r²SCAN+rVV10 predicts that BaSrBiInS5 [Cmc21, no. 36] has a shear modulus of 24 GPa and an elastic modulus (E) of 61 GPa.
LDA predicts that CsHf2Te3Se [P21/m] has an E_f of -1.0 eV/atom.
r²SCAN predicts that Gd2Zr2O7 [Fd-3m, no. 227] has a largest local moment of 6.86 μ_B, a saturation magnetisation μ_0M_s of 0.00 T and a FM stabilisation energy against the most favourable competing order of -2 meV per magnetic atom.
r²SCAN+U with independent particles and r²SCAN+U's gap, where absorption reaches 1 per μm gives Ca4Ni3V(P2O7)4 [P1, no. 1] (gap: own, wavelength: 589, thickness: 500) a threshold energy hν for an absorption coefficient of 1 per micron of 1.79 eV.
r²SCAN gives KPd4Se2Br4 [P-42m, no. 111] a crystallographic density D_x of 5.32 g/cm^3, a formation energy with respect to competing phases of 39 meV per atom, an atomisation energy per atom of 3.17 eV/atom and a total density of states (TDOS) at E_F of 0.24 per eV per atom.
r²SCAN gives Co2SiP [P21/m, no. 11] a magnetization M of 0.0 μB/atom.
HSE06+D3 gives Ti6BS13Cl [R3, no. 146] an E_f of -1.3 eV/atom.
HSE06 gives Na2InGaGe4N8 [P1] a computed band gap with SOC of 2.88 eV.
r²SCAN predicts that La3Ge2 [R-3, no. 148] (elements: metals) has a lowest formation energy of an A_B + B_A antisite defect pair of 3.47 eV.
r²SCAN+rVV10 predicts that TaNbO4F2 [Pmmn, no. 59] has a magnetization M of 0.0 μB/atom.
r²SCAN predicts that MoCoNi2 [Pmmn, no. 59] has a magnetization M of 0.0 μB/atom.
r²SCAN gives PtZn2Al4 [Cmcm, no. 63] an average volume per atom of 16 A^3/atom.
HSE06 predicts that Sc3TaO7 [C2221, no. 20] has a computed band gap of 5.1 eV.
r²SCAN predicts that ZnB4N4 [P-3m1, no. 164] has an E_f of -1.2 eV/atom.
r²SCAN predicts that Zr24Ti8InPb18C16As [P3m1, no. 156] has a crystallographic density D_x of 8.70 g/cm^3, a formation energy with respect to competing phases of 66 meV per atom, an atomisation energy per atom of 5.86 eV/atom and a total density of states (TDOS) at E_F of 0.46 per eV per atom.
a calculation of effective masses (r²SCAN on HSE06's structure, without spin-orbit coupling) gives Ag4SnGe3P4H12I8Br4 [P1, no. 1] an average hole effective mass of 0.54 m_0, a smallest principal effective mass of holes of 0.34 m_0, a largest principal effective mass of holes of 1.26 m_0, a m*_DOS,h of 0.56 m_0, a VB1–VB2 splitting at the VBM of 0.52 eV and a minimum energy spacing between the highest and second-highest valence bands near the band edge of 0.42 eV.
r²SCAN gives Sr2CuSIF2 [P4/nmm, no. 129] an average volume per atom of 21 A^3/atom.
r²SCAN predicts that AuReN2(203) [P42/mmc, no. 131] has a workfunction of 5.1 eV.
RPBE predicts that MgNi8Zn10Ga2Ge3(110) [Cm, no. 8] has a DFT-RPBE adsorption energy E_ad of molecularly adsorbed CO2 of -0.15 eV.
RPBE predicts that the (10-10) surface of hexagonal WC [P-6m2] has a H adsorption energy (RPBE) of -1.32 eV.
r²SCAN predicts that Sr2As7I [P213, no. 198] has a shear modulus of 8 GPa and an elastic modulus (E) of 22 GPa.
r²SCAN+rVV10 gives Ti13W2O32 [C2, no. 5] a crystallographic density D_x of 5.05 g/cm^3, a formation energy with respect to competing phases of 26 meV per atom and an atomisation energy per atom of 6.83 eV/atom.
r²SCAN predicts that the H interstitial in CoNi12Ga2Sb [P4/mmm, no. 123] has a binding energy for single-H insertion of 0.18 eV, a relaxation volume of one H interstitial of 1.9 Å³, a Δμ_tot of the cell upon incorporation of a single H atom of 0.55 μ_B and a net moment loss −ΔM on addition of one H atom of -0.55 μ_B.
r²SCAN+rVV10 predicts that Sc2Cr3O12 [P-1, no. 2] has a crystallographic density D_x of 2.86 g/cm^3, a formation energy with respect to competing phases of 30 meV per atom and an atomisation energy per atom of 5.57 eV/atom.
HSE06 predicts that La5Y3O12 [I213] has an average volume per atom of 17 A^3/atom.
r²SCAN gives AlSi29C29N [P31m, no. 157] a crystallographic density D_x of 3.22 g/cm^3, a formation energy with respect to competing phases of 29 meV per atom and an atomisation energy per atom of 6.39 eV/atom.
r²SCAN+U+rVV10 gives CoCr3Cl12 [R-3, no. 148] an interlayer slip barrier per unit area of 0.93 meV/Å^2.
r²SCAN+U gives quadruple perovskite YCu3Fe4O12 [Im-3, no. 204] a magnetization M of 0.0 μB/atom.
r²SCAN+rVV10 gives the (10-12) surface of K2TeO3 [P-3] a surface energy σ of 0.4 J m-2.
r²SCAN+rVV10 predicts that Na2MgTi(PO4)2(SO4) [Cc] has an E_f of -2.5 eV/atom.
r²SCAN, of the electrons alone, at long wavelengths predicts that YHfTaO6 [P21/c, no. 14] has a double refraction of 0.055 and a refractive index of 2.077.
r²SCAN predicts that Ni3Os2Al6(100) [Immm, no. 71] (nonmagnetic calculation) has a workfunction of 4.9 eV.